NiSi (Pmmn), (001) surface, 9.4 Å film; PET-OMat-S (machine-learned potential); surface energy γ 1.91 J/m2
GaAlSe3 (C2/m), two-dimensional structure, thickness of 2 layers; GAM; conduction band minimum below the vacuum level 4.27 eV
SrBi2ZrO6 (R3), neutral strontium vacancy (V(Sr)), 40 atoms/cell; HSE06; computed widest DOS gap near the Fermi level EF 3.203 eV; computed E_gap (HOMO-LUMO) 3.203 eV
CuFe2S3(010) surface (Pnma), 4.8 Å thick layer; HSE06 (remark: doubtful); computed bandgap 0.48 eV
AuAgSn2(001) surface (P21/m), 21.1 Å thick layer; vdW-DF3-opt2 (remark: doubtful); D(E) averaged from about 0.2 eV below to about 0.2 eV above EF 0.394 states/eV per atom
RuCo4Ni3(110) surface (Pmm2), 8.1 Å thick layer; HSE06 (remark: doubtful: it includes the strain energy of another functional's geometry); surface energy γ 1.72 J/m2
Pt2AuSn6(10-10) surface (P-31m), 5.8 Å thick layer; PBEsol; D(E) averaged from about 0.2 eV below to about 0.2 eV above EF 0.446 states/eV per atom
TiVO4(010) surface (Imm2), 7.5 Å thick layer; HSEsol; maximum local spin moment 0.835 Bohr magnetons
SiS (Cmc21); rev-vdW-DF2; volume per atom 22.1 Å3/atom
B2 GdAl (Pm-3m), (110) surface, 7.6 Å film; PBEsol; mean nearest-neighbor separation 3.100 Å; film thickness t from the outermost nuclear positions 5.197 Å; shortest interatomic distance 3.096 Å
NbAu4Ag (P4/mmm); MS-PBEl (remark: doubtful: it includes the strain energy of another functional's geometry); ΔEf -0.13 eV atom⁻¹
Ti7NbN8 (R-3m); HSE06; ΔEf -1.74 eV atom⁻¹